Simulation summary

Q: What does r²SCAN give for As₁₆Be₇NiSn₈ (I4̄, No. 82)?
A: The volumetric mass density is 5.27 g/cm3, the signed distance to the hull of all other phases (positive above) is 28 meV/atom and the E_coh is 3.44 eV atom⁻¹.

Q: What does r2SCAN+rVV10 give for BaBi₂Zn (I4/mmm, No. 139)?
A: The volumetric mass density is 8.15 g/cm3, the signed distance to the hull of all other phases (positive above) is 1 meV/atom, the E_coh is 2.87 eV atom⁻¹ and the density of states at the Fermi level is 0.14 per eV per atom.
Measurements on it find a density of 7.98 g/cm³ (SrZnBi2 type, single crystal, X-ray density, X-ray diffraction).

Q: What does r²SCAN give for As₂LaLi₃ (0001) (P3̄m1, No. 164)?
A: The surface formation energy is 0.58 J/m^2.

Task: estimate the r2SCAN+rVV10 result for PdZr₂ (310) (I4/mcm, No. 140).
Answer: work function φ 3.82 eV

Q: What does r2SCAN (on a learned potential's structures, which DFT didn't relax again where its forces were small, with any size correction from that potential's own relaxations) give for orthorhombic perovskite O₃ScY (remark: here with no correction for the supercell's size)?
A: The 3D migration barrier of interstitial H is 0.605 eV.

Q: What does r²SCAN give for SrIr4Ga2Ge4 (I-42m)?
A: The magnetic moment is 0.00 μB per atom.

Task: estimate the PBEsol result for C15 ScAl2 (Fd-3m).
Answer: enthalpy of formation -0.49 eV atom⁻¹
Measurements on ScAl2 (Fd-3m) find a formation enthalpy of -141.6 kJ/mol (reaction calorimetry).

Task: estimate the r2SCAN+rVV10 result for InSn₃Y₂ (Amm2, No. 38).
Answer: modulus of rigidity 40 GPa and Young's modulus of elasticity 100 GPa